DFT results

According to r²SCAN, PbGePAs (R3m) has a calculated direct band gap of 0.663 eV. According to PBE0@PBE, ordered Ge0.75Si0.25O2 (No. 71) (-3.6% strain along [100], no Poisson relaxation) has a calculated direct band gap of 5.226 eV.